## Sn2SiGe3 (Cm)
PET-OMAD-S (machine-learned potential) results
lowest optical phonon at the zone centre (negative if imaginary): 38.06 cm⁻¹

## GaP (gallium phosphide), uniaxial strain ε = -1% along [110]
PBE+D3 results
lowest optical phonon at the zone centre (negative if imaginary): 351.4 cm⁻¹